Simulation summary

We ran r²SCAN on orthorhombic Mg4Sn3 (space group Immm) and found that its elastic constant (C44) is 6.5 GPa, its elastic constant (C55) is 3.9 GPa and its elastic constant (C66) is 14.5 GPa. When orthorhombic RhSbSe3 (space group Pnma) is calculated with r²SCAN, the elastic constant (C44) is 21.7 GPa, the elastic constant (C55) is 27.3 GPa and the elastic constant (C66) is 43.0 GPa. When tetragonal HfCoRh4Zn2 (space group P4/mmm) is calculated with r²SCAN, the elastic constant (C11) is 322 GPa, the elastic constant (C12) is 112 GPa, the elastic constant (C13) is 173 GPa, the elastic constant (C33) is 271 GPa, the elastic constant (C44) is 108 GPa and the elastic constant (C66) is 52.7 GPa. When monoclinic ordered Cs2Ge0.5Si0.5S3 (space group Cm) is calculated with r2SCAN+rVV10, the elastic constant (C46) is 0.3 GPa. When orthorhombic La2Ru2Cu (space group Immm) is calculated with r²SCAN (remark: elastically unstable), the elastic constant (C44) is -9.3 GPa, the elastic constant (C55) is 22.5 GPa and the elastic constant (C66) is 29.3 GPa. We ran r²SCAN on Li3CaMnN3 (space group R-3) and found that its elastic constant (C15) is -6.8 GPa. When tetragonal Co2Ni4Ga2C (space group P4/mmm) is calculated with r²SCAN, the elastic constant (C11) is 364 GPa, the elastic constant (C12) is 116 GPa, the elastic constant (C13) is 153 GPa, the elastic constant (C33) is 279 GPa, the elastic constant (C44) is 107 GPa and the elastic constant (C66) is 97.8 GPa. We ran r²SCAN on Pd4Ge3Si (space group Pm) and found that its elastic constant (C11) is 209 GPa, its elastic constant (C12) is 123 GPa, its elastic constant (C13) is 102 GPa, its elastic constant (C22) is 165 GPa, its elastic constant (C23) is 126 GPa and its elastic constant (C33) is 205 GPa.